Calculated properties

We ran TASK on an O dangling bond (backed by one Si) near the interface of SiO2 on Si(111) (4.2 Å into the amorphous SiO2 from interface 1) (remark: one site in one model; the defect moves or rebonds away from this site; the same calculation in HSE06 missed its lab check) and found that its thermodynamic transition level ε(+1/-1) relative to the Si valence band maximum is 0.97 eV.